* bare Ru(0001), reaction RuCpEt(CO)2 → C9H9O2Ru* + H* (by C-H scission; RuCpEt(CO)2 = dicarbonyl(cyclopentadienyl)(ethyl)ruthenium) at a full inhibitor layer of (dimethylamino)trimethylsilane (bound by SiMe3(NMe2) → SiC5H14N* + ½ H2; 1.9 per nm²), 1.57 nm² cell: r2SCAN+rVV10 (remark: not checked against measurements; an unconfirmed saddle; the inhibitors move aside, over an unknown barrier) transition-state energy (relative to the separated reactants) 0.29 eV, activation barrier (from the adsorbed state) 0.87 eV, shift of the transition-state energy by the inhibitor (inhibited less uninhibited surface, each at its best site) 3.33 eV
* bare W(110), Si atom (in C5H16NSi2; bonded to N and 3 C) of reacted SiMe3(NHSiMe3) (split into C5H16NSi2 (on W) and CH3 (on W)), coverage 0.88 per nm²: r2SCAN on r2SCAN+rVV10 geometries (remark: other products may be lower) Bader charge of Si (ground state) 2.85 e, Bader charge of Si (with the core hole, counting its charge) 2.10 e, adsorbate's gain of Bader electrons with the core hole (which overstates the charge transfer) 0.52
* hydrogen-passivated Si(100)-2×1 surface with a single H on every dimer atom, C atom (in C2H5; bonded to 3 H and C) of reacted C2H4 (turned into C2H5 (with H from the slab, on Si)), areal coverage of 0.85 per square nanometer: PBEsol ΔSCF on r2SCAN+rVV10 geometries (remark: not checked against measurements; other products may be lower) core-level C 1s binding-energy shift (relative to C bonded to 2 H and C in gaseous C2H4) -1.62 eV
* Pb3Ca5 [P6_3/mcm], relaxed using the r2SCAN functional: HSE06 + Boltzmann transport with a constant mean free path (remark: the same calculation in r2SCAN missed its lab check; so anisotropic that a polycrystal's value can lie far from the mean) ordinary weak-field Hall coefficient at 295 K (negative if electron-like) (field along a) -0.986 ×10⁻¹⁰ m³/C, ordinary weak-field Hall coefficient at 295 K (negative if electron-like) (field along c) -36.4 ×10⁻¹⁰ m³/C, ordinary weak-field Hall coefficient at 295 K (negative if electron-like) (averaged over directions) -12.8 ×10⁻¹⁰ m³/C
* oxygen vacancy in amorphous In–Ga–O (In:Ga = 1:1), sample-averaged value: HISS (remark: a learned potential made the glass; not checked against measurements) transition level below conduction band (+2/0, between each charge's most stable site) 0.03 eV
* clean TiO2-terminated (001) surface of tetragonal SrTiO3, etch step CH3Cl(g) → CH3 (on 1 O) + Cl (on 1 Ti) (CH3Cl breaking its C-Cl bond), simulation cell with a 1.21 nm² cross-section parallel to the surface: HSE06-D3(BJ)//r2SCAN+rVV10 (remark: not checked against measurements) adsorption energy before reaction (negative if bound) -0.71 eV, reaction energy (from the separated reactants to the product) -1.59 eV
* gaseous Rh(O2CH)3, name: tris(formato)rhodium: ωB97X-D3(BJ) Hirshfeld charge on the Rh atom 0.60 e, Hirshfeld charge on each formato ligand -0.20 e
* the reaction N(CH3)2* + N2H4* → HN(CH3)2* + NH2NH* on Hf/N-terminated HfN(100): RPBE//rev-vdW-DF2 (remark: the program warned about an electronic state; a lower minimum lies just before the saddle; the top lies below the separated reactants or products) activation barrier from the separately adsorbed reactants -0.13 eV
* tetragonal P42/nmc phase of Hf0.5Zr0.5O2 with W substituting on 12.5% of the cation sublattice, charge-balanced by vacancies on 6.25% of the cation sites, fully relaxed Zr14Hf12W4O64 supercell, one special quasi-random structure: r2SCAN+rVV10 (remark: the tetragonal cell is distorted, and is tetragonal only on average) effective coordination number of O 2.9, mean bond length of O 2.084 Å
* gas-phase reaction Al(N(CH3)2)Cl2 → Al(N(CH3)2)Cl + Cl: RPBE//PBE0-D3(BJ) (remark: not checked against measurements) reaction enthalpy at 298 K 451.5 kJ/mol
* a-InGaZnO (In:Ga:Zn = 5:1:3), O atom (bonded to 2 In, 1 Ga and 1 Zn; 2.62 Å from the defect) at interstitial H (charge -1; as H on metal; nearest metals In at 1.8 Å, Zn at 1.9 Å, In at 2.3 Å, Ga at 2.5 Å and Zn at 3.4 Å): DFT-r2SCAN (remark: not checked against measurements; a learned potential made the glass; usually not the lowest form at this charge; without the cell's charged background, about 0.2 eV higher per unit of positive charge; with the core hole its sign may differ) initial-state O 1s binding-energy shift (relative to its element's mean in the defect-free film) 0.10 eV, initial-state O 1s binding-energy shift (relative to the same atom without the defect) -0.32 eV
* bare Cu(111) surface, reaction SiMe3(OMe) → C4H11OSi* + H* (by C-H scission; SiMe3(OMe) = methoxytrimethylsilane), 0.88 nm² slab cell, gas phase at 10 Pa: transition-state theory on r2SCAN+rVV10 (remark: this method missed its lab check on sticking probabilities) Arrhenius activation energy of the reaction from the adsorbed state (250 °C) 1.07 eV, log10 of the prefactor of the reaction from the adsorbed state in s⁻¹ (250 °C) 12.2, log10 of the rate constant of the reaction from the adsorbed state in s⁻¹ (250 °C) 1.9, log10 of the reverse rate constant in s⁻¹ (250 °C) 5.0, log10 of the reaction probability per collision (250 °C) -9.4
* oxidative attack of HO2⁻ on the Si–Si bond of the Si(SiH3)2(OH)–SiH3 cluster model of Si in water, 1 further explicit water, etchant at 1 mol/L, an alternative to the lowest path found, multistep oxidation: ωB97M-V/SMD//B3LYP-D4 (remark: this method missed its lab check; the vibrations don't confirm a saddle; with so few waters the separated reactants lie too high, so the etchant seems too reactive) Gibbs energy barrier at 25 °C (largest rise from the reactants or any minimum reached first) 37.3 kJ/mol
* gas-phase reaction MoCl5(OMe2) → MoCl5 + Me2O: CCSD(T)//PBE0-D3(BJ) bond dissociation enthalpy at 298 K 66.8 kJ/mol
* reaction Rh(CH3C(O)CHC(CH2)O)(acac)* → Rh(acac)* + CH3C(O)CHC(CH2)O* on Rh(111) precovered with 2.5 I per nm², 1.57 nm² cell, acac: acetylacetonate: harmonic transition-state theory on r2SCAN+rVV10//rev-vdW-DF2 (remark: the same calculation in rev-vdW-DF2 missed its lab check on clean surfaces' barriers; DFT didn't follow the whole path; the slab's lower magnetic state isn't used) log10 of the forward rate constant in s⁻¹ (200 °C) -2.1, log10 of the forward rate constant in s⁻¹ (300 °C) 0.8, log10 of the forward rate constant in s⁻¹ (400 °C) 2.8, log10 of the backward rate constant in s⁻¹ (300 °C, per site at unit coverages) 4.5
* clean (100)-oriented TiN surface, reaction GaMe3 → C3H8Ga* + H* (by C-H scission, with the H going to the surface's N; GaMe3 = trimethylgallium), cell footprint 1.16 nm²: r2SCAN+rVV10 length of the new H-N bond in the product 1.06 Å
* gaseous Sc(acac)3, acac: acetylacetonato: PBE0-D3(BJ) dipole moment 0.04 D, HOMO energy -6.43 eV, calculated HOMO-LUMO gap 5.08 eV, zero-point energy 887.8 kJ/mol, standard entropy at 298 K 724 J/(mol K), harmonic wavenumber of the strongest infrared band 1652 cm-1
* Pt(MeCp)Me3 adsorbed on bare NiAl(110), coverage 1.08 per nm², intact: r2SCAN+rVV10 net Bader charge on the adsorbate 0.01 e, work function change on adsorption -0.35 eV
* gaseous Ta(CH2Ph)Cl4⁻, doublet, anion of: (benzyl)tetrachlorotantalum: ωB97X-D3(BJ) Hirshfeld charge on the Ta atom 0.45 e, Hirshfeld charge on the benzyl ligand -0.33 e, least positive Hirshfeld charge on one Cl atom -0.31 e, most positive Hirshfeld charge on one Cl atom -0.22 e, Hirshfeld spin population on the Ta atom 0.78, Hirshfeld spin population on the benzyl ligand 0.05
* HfO2 (monoclinic, (001) orientation) on SiO2 (amorphous), mean line of the regular O atoms inside the amorphous SiO2 in a stack: HSE06 ΔSCF (remark: one small model of the interface; includes this model's interface dipole) core-level O 1s binding energy (from the valence band maximum of monoclinic HfO2, calibrated to one measured line) 529.23 eV
* amorphous SiO2 with 4.1 OH per nm², reaction [C4H10O2Si]H* + MoCl5 → [C4H10O2Si]MoCl4* + HCl at a full inhibitor layer of butyltrihydroxysilane (bound by Si(nBu)(OH)3 + H* → SiC4H11O2* + H2O; 2.8 per nm²), 1.45 nm² cell: r2SCAN+rVV10 (remark: not checked against measurements; one patch of a glass that a learned potential made; the slab has a lower form) reaction energy (from the separated reactants to the adsorbed products) -0.56 eV
* amorphous ternary oxide containing indium and zinc in a mole ratio of 1 to 3, O atom (bonded to 4 Zn; 3.26 Å from the defect) at an O vacancy (charge 0; the missing O was bonded to 1 In and 3 Zn; nearest metals Zn at 1.8 Å, Zn at 1.8 Å, Zn at 1.8 Å, In at 2.2 Å and Zn at 3.1 Å): HSE06 on r2SCAN geometries (remark: such values missed their lab check; a learned potential made the glass; includes a lasting rearrangement of the glass) quadrupole coupling C_Q of ¹⁷O -2.32 MHz
* 4H-SiC:P (P63mc, 1.56% of C sites, [P] = 7.6×10²⁰ cm⁻³), dopants: neutral and periodic, site: hexagonal, neighbors: 4 Si, lattice: undoped r2SCAN, site symmetry: 3m, SOC: off: DFT-r2SCAN (remark: the same calculation in HSE06 missed its lab check; another form is close in energy, and other methods may prefer it) calculated change in the band gap on doping (between the host-like band edges) -0.078 eV
* elementary step Si3H8* + * → SiH3SiH2* + SiH3* on Si-terminated NiSi2(111): harmonic transition-state theory on RPBE//rev-vdW-DF2 (remark: the reactant is unbound in this method, so this means little) log10 of the forward rate constant in s⁻¹ (200 °C) 1.2, log10 of the forward rate constant in s⁻¹ (300 °C) 3.1, log10 of the forward rate constant in s⁻¹ (400 °C) 4.4
* monoclinic hafnium oxide, C incorporated on the O sublattice, 3-coordinate O site, mean O–Hf bond length 2.08 Å, spin-only moments 1 μB (charge +5) and 0 μB (charge +4): DD-r2SCAN (remark: it has rearranged away from the named sites; one charge is never the lowest (negative U); from an extrapolated curve; such values missed their lab check) relaxation energy (charge +5, from the geometry of charge +4) 2.64 eV
* gaseous AlMe(NMe2), name: (dimethylamido)(methyl)aluminium: binary-encounter-Bethe (BEB) theory on Hartree-Fock orbitals with an ωB97M-V threshold (remark: not checked against measurements) total electron-impact ionization cross section at 8 eV 0.244 Å², total electron-impact ionization cross section at 10 eV 0.807 Å², total electron-impact ionization cross section at 12 eV 1.52 Å², total electron-impact ionization cross section at 15 eV 2.87 Å², total electron-impact ionization cross section at 20 eV 6.01 Å², total electron-impact ionization cross section at 30 eV 10.3 Å²
* gas-phase dissociative ionization e⁻ + AlMe2(tBu) → AlMe(tBu) + CH3⁺ + 2 e⁻: PBE0-D3(BJ)//ωB97X-D3(BJ) (remark: not checked against measurements) thermochemical threshold energy at 0 K 13.35 eV
* gas-phase dissociation BH2(OEt)⁺ → BH(OEt) + H⁺: ωB97M-V//ωB97X-D3(BJ) (remark: not checked against measurements) dissociation energy at 0 K 7.82 eV
* reaction Ni(dmap)* → Ni(CH3N(CH2)CH2CH(CH3)O)* + H* on Ni(111), dmap: 1-dimethylamino-2-propoxide: harmonic transition-state theory on RPBE//rev-vdW-DF2 log10 of the forward rate constant in s⁻¹ (200 °C) -2.5, log10 of the forward rate constant in s⁻¹ (300 °C) 0.1, log10 of the forward rate constant in s⁻¹ (400 °C) 2.0, log10 of the backward rate constant in s⁻¹ (300 °C, per site at unit coverages) 3.4
* gaseous SiS2⁻, doublet, anion of: silicon disulfide: ωB97X-D3(BJ) harmonic wavenumber (mode 1 of 3 in ascending order) 215 cm-1, harmonic wavenumber (mode 2 of 3 in ascending order) 536 cm-1, harmonic wavenumber (mode 3 of 3 in ascending order) 734 cm-1
* oxygen vacancy after H addition in the near-interface region of Al2O3 (amorphous) on In2O3(001) (bixbyite), 2.4 Å from interface 1, on the bixbyite In2O3 side: DFT-r2SCAN (remark: one site in one model; not checked against measurements) binding energy (positive if bound) relative to interstitial H 7.3 Å into the bixbyite In2O3 (Fermi level at the CBM of bixbyite In2O3) -0.01 eV
* the gas-phase dissociation AlCl(NHtBu) → Al(NHtBu) + Cl: CCSD(T)//ωB97X-D3(BJ) (remark: not checked against measurements) bond dissociation energy at 0 K 3.30 eV